Compound & Symmetry & System & Method & Remark & Result \\
\hline
a single Rh adatom at an A step (with a square microfacet), with Ni in every second site of its edge, of Rh(111) & - & - & transition-state theory on r2SCAN+rVV10 with PBEsol's prefactor & this method missed its lab check on barriers; the slab's magnetism may be an artefact; the added element's arrangement is assumed & jump rate per path over the step edge to the lower terrace at 25 °C 3.9 s⁻¹; jump rate per path over the step edge to the lower terrace at 100 °C 870 s⁻¹; jump rate per path over the step edge to the lower terrace at 250 °C 410000 s⁻¹; jump rate per path over the step edge to the lower terrace at 400 °C 1.3e+07 s⁻¹ \\
the gas-phase reaction TiF4(NHMe2) → TiF4 + HNMe2 & - & - & a collision-limit estimate on PBE0-D3(BJ) & not checked against measurements & log10 of the upper limit to the high-pressure-limit rate constant (s⁻¹) at 200 °C 8.4; log10 of the upper limit to the high-pressure-limit rate constant (s⁻¹) at 300 °C 10.1; log10 of the upper limit to the high-pressure-limit rate constant (s⁻¹) at 400 °C 11.3 \\
CF$_{2}$ on Si$_{0.5}$Ge$_{0.5}$(100) with mixed Si–Ge dimers, OH on the Si end and H on the Ge end, on alternate sides of the row & - & associative (non-dissociative) adsorption at 0.82 nm⁻² & r2SCAN+rVV10 & one random arrangement of the alloy; at best metastable, as a reacted form is lower in r2SCAN+rVV10 & shortest adsorbate–surface C–H distance 1.23 angstrom; length of the shortest O-H···F H-bond, measured from the surface H atom to the acceptor 1.97 angstrom; largest C-F bond length change, adsorbed minus free molecule 0.078 angstrom \\
the gas-phase dissociation AsCl2Br → AsClBr + Cl & - & - & r2SCAN-D4//ωB97X-D3(BJ) & not checked against measurements & BDE at 0 K 3.14 eV \\
Zr & P63/mmc & interstitial O, most stable site, O next to 6 Zr, O taken from O2 gas & r2SCAN & this method missed its lab check on heats of solution & energy of solution ΔE$_{sol}$ (ZPE not included) -6.03 eV; zero-point-corrected energy of solution ΔE$_{sol}$ -6.01 eV \\
wurtzite-type AlN with beryllium substituted on 8.33% and hafnium on 8.33% of the cation sites & - & fully relaxed, single Al$_{40}$Be$_{4}$Hf$_{4}$N$_{48}$ SQS & r2SCAN+rVV10 & - & stiffened longitudinal acoustic velocity along c 9.05 km s⁻¹ \\
ionization equilibrium [NbOCl(OH)3(H2O)]⁻ ⇌ H⁺ + [NbOCl(OH)4]²⁻ in water & - & - & LC-ωPBE-D3(BJ)/SMD//B3LYP-D4 with no outer waters and a literature proton hydration energy & the same calculation in ωB97M-V/SMD missed its lab check; the method's mean absolute error on like measurements is 4.1 log units & acid ionization constant (pK_a) at 25 °C 11.3 \\
monoclinic zirconia & No. 14 & $\mathrm{As_{Zr}}$ center, charge -2, spin 1/2, about C1 symmetry, nucleus: O with 3 Zr at 2.05 to 2.16 Å, 2.42 Å from the atom with the most spin & r2SCAN on HSE06 geometries & this charge is never the stable one; in a test radical the isotropic part was over 25% off the all-electron value & a$_{iso}$(¹⁷O) -25.2 MHz; ¹⁷O axial hyperfine parameter b with A∥ = a + 2b -4.82 MHz \\
a-InGaZnO (In:Ga:Zn = 2:1:2) & - & O atom (neighbours Zn at 1.98 Å (which has 4 O), In at 2.05 Å (4 O), Zn at 2.10 Å (4 O), In at 2.12 Å (6 O)), pristine, quenched model 2, 1 eV broadening, energies calibrated against the measured ZnO peak & LAK with a full core hole on r2SCAN geometries & such values missed their lab check; a learned potential made the glass & oxygen K-edge XAS onset (0.25 Mb cross-section threshold) 531.41 eV; E$_{centroid}$ (O K-edge XAS, 528–548 eV) 538.82 eV; O K-edge XAS peak position (1st of 2 peaks) 533.6 eV; O K-edge NEXAFS peak energy (2nd peak out of 2) 540.2 eV \\
an O vacancy in amorphous InGaZnO4 of low density (5.24 g/cm³) & - & 168-atom sample no. 5 & HSE06 + transition-state theory with r2SCAN prefactors & a learned potential made the glass; not checked against measurements; corrected for the glass's own relaxation & defect diffusivity at 100 °C in charge state +2, as log10(D in cm²/s) -28.1; defect diffusivity at 200 °C in charge state +2, as log10(D in cm²/s) -22.1; defect diffusivity at 300 °C in charge state +2, as log10(D in cm²/s) -18.2; defect diffusivity at 400 °C in charge state +2, as log10(D in cm²/s) -15.5 \\
gas-phase dissociation GaF3(SMe2)⁻ (in loosely held pieces) → GaF2(SMe2) + F⁻ & - & - & ωB97M-V//ωB97X-D3(BJ) & not checked against measurements & dissociation energy D_0 3.27 eV \\
zinc blende aluminum arsenide & - & $\mathrm{Mg_{i}}$ center, 1E20 defects/cc, defect charge +2, free-carrier scattering off & PBEsol (partly with r2SCAN force constants) + T-matrix and Boltzmann transport & the same calculation in r2SCAN missed its lab check on dopants that give free carriers; the defect's scattering is probably a little low & LTC at room temperature with a 20 nm boundary MFP 5.72 W/m·K; LTC at room temperature with a 100 nm boundary MFP 12.2 W/m·K; LTC at room temperature with a 1000 nm boundary MFP 26.1 W/m·K \\
bare W(110) & - & one impact of a neutral 25 eV Ar atom, incident along the normal, on a line that passes 1.57 Å from W at the top and 1.69 Å from W at the top, slab at 0 K, depths below the host's highest atom, negative above it & r2SCAN molecular dynamics & one trajectory, not a mean & ΔPE at 170.5 fs 13.67 eV; ΔPE at 380.5 fs 6.83 eV \\
gaseous CHI3 & - & name: triiodomethane & binary-encounter-Bethe (BEB) theory on Hartree-Fock orbitals with an ωB97M-V threshold & not checked against measurements & electron collisional ionisation rate coefficient in a Maxwellian plasma with kT_e = 2 eV 9.1e-16 m³/s; electron collisional ionisation rate coefficient in a Maxwellian plasma with kT_e = 3 eV 6.5e-15 m³/s; electron collisional ionisation rate coefficient in a Maxwellian plasma with kT_e = 5 eV 3.6e-14 m³/s; electron collisional ionisation rate coefficient in a Maxwellian plasma with kT_e = 10 eV 1.6e-13 m³/s \\
reaction S$_{2}$F$_{2}$(g) + e⁻ → SF⁺(g) + SF(g) + 2e⁻ & - & parent molecule: disulfur difluoride & ωB97M-V//ωB97X-D3(BJ) & not checked against measurements & thermochemical onset at 0 K 13.46 eV \\
transition state of the gas-phase protolysis Pt(MeCp)(CH3)3 + HN(CH3)2 → Pt(N(CH3)2)(MeCp)(CH3)2 + CH4 & - & singlet PES & ωB97X-D3(BJ) & - & length of the Pt-C bond being cleaved 2.38 angstrom; Mayer bond order of the breaking Pt–C bond 0.47; length of the H-N bond being cleaved 1.34 angstrom; Mayer bond order of the breaking H–N bond 0.35; length of the developing platinum–nitrogen bond 2.11 angstrom; Mayer bond order of the developing platinum–nitrogen bond 0.47 \\
Br-atom loss on electron ionization of gaseous CrOBr (products: CrO⁺ + Br + 2 e⁻) & - & - & CCSD(T)//ωB97X-D3(BJ) & not checked against measurements; some of this molecule's thresholds have a large triples correction; spin-contaminated & thermochemical onset at 0 K 11.98 eV \\
Ir-Ir contact between fcc (001) faces with interfacial N at 6.8 at/nm² & - & layers listed bottom to top, close-packed directions aligned & LAK + Landauer transport & the same calculation in r2SCAN missed its lab check on sharp joins of pure metals; an idealized interface & specific resistance 0.583 fΩ m²; average electron reflection coefficient 53.6 %; area-normalised Landauer conductance, G/A 0.9197 ×10¹⁵ S/m² \\
amorphous In-Ga-Zn oxide (In:Ga:Zn = 10:1:1) & - & In atom (neighbours O at 2.12, 2.15, 2.16, 2.22, 2.38 and 2.63 Å; nearest metal Ga at 3.00 Å; 2.86 Å from the defect) at an O vacancy (charge +2; the missing O was bonded to 3 In; nearest metals In at 2.4 Å, In at 2.6 Å, In at 2.9 Å, In at 2.9 Å and Zn at 3.2 Å) & LAK ΔSCF on r2SCAN geometries & not checked against measurements; a learned potential made the glass; without the cell's charged background, about 0.2 eV higher per unit of positive charge & ΔBE(In 3d) relative to the In mean in the defect-free film 1.01 eV \\
rock salt GaN with Mg on 25% of the cation sites and Ta on 12.5% of the cation sites & - & stress-free, one quasi-random Ga30Mg12Ta6N48 cell & PBEsol & not checked against measurements & unit-cell dimension a 4.286 angstrom \\
SiO2 on Si(001) & - & O atom (bonded to 2 Si at 1.62 to 1.64 Å with an angle of 118°; 2.7 Å from the defect's centre; 4.8 Å into the amorphous SiO2 from the interface) at an O vacancy (charge 0; 3.1 Å into the amorphous SiO2 from the interface) in a stack & PBEsol ΔSCF on HSE06 geometries & atoms' shifts narrowly missed their lab check; one small model of the interface & E$_{B}$ − ⟨E$_{B}$⟩ for O 1s (average taken inside the amorphous SiO$_{2}$ without the defect) -0.48 eV; O 1s ΔBE (initial-state part, ref. mean BE inside a-SiO$_{2}$ without the defect) -0.18 eV; final-state shift ΔE$_{FS}$(O 1s) vs. the mean line inside a-SiO$_{2}$ without the defect -0.30 eV \\
F⁻ attack on a TaO(OH)$_{2}$-OTaO(OH)$_{2}$ cluster representing Ta$_{2}$O$_{5}$ with Ta–O bond rupture in aqueous medium & - & microsolvated by 3 extra waters, 1 mol/L etchant, metal binds the entering ligand first & ωB97M-V/SMD//B3LYP-D4 & this method missed its lab check; the metal has fewer neighbors than in many solids, so may react far more easily than its film; the metal may hold too few waters; ωB97M-V's barriers on metals are below measured ones; forms with a further bridge, which can be much lower, were left out & effective activation Gibbs energy at 25 °C (maximum rise above the lowest preceding minimum, reactants included) 57.1 kJ/mol; log10 of the pseudo-first-order Eyring rate constant per bond in s⁻¹ at 25 °C and 1 mol/L etchant 2.8 \\
the aqueous equilibrium [Hf(OH)(H2O)7]³⁺ ⇌ [Hf(OH)2(H2O)6]²⁺ + H⁺ & - & - & LC-ωPBE-D3(BJ)/SMD//B3LYP-D4 with no outer waters and a literature proton hydration energy & the same calculation in ωB97M-V/SMD missed its lab check; the method's mean absolute error on like measurements is 4.1 log units & acid ionization constant (pK_a) at 25 °C 0.3 \\
an isolated pair of neutral Li and Na atoms & - & lowest electronic state found, head-on collision, by centre-of-mass energy & scalar-relativistic MP2 & not checked against measurements & closest-approach distance at 1000 eV 0.1811 angstrom; closest-approach distance at 3000 eV 0.0927 angstrom \\